Formula, Space group, Method, Remark, Heat of formation [eV per atom]
ScIrAl₂, Cmcm, SevenNet-0 (machine-learned potential), -, -0.88
Rb₂AuBi, Cmcm, PET-OMat-S (machine-learned potential), -, -0.42
FePt4Pd4, I4/mmm, OFR2, doubtful: it includes the strain energy of another functional's geometry, -0.10
ordered Cd₀.₂₅Zn₀.₇₅S₀.₇₅Se₀.₂₅, Cm, r²SCAN+SOC, doubtful: it includes the strain energy of another functional's geometry, -0.90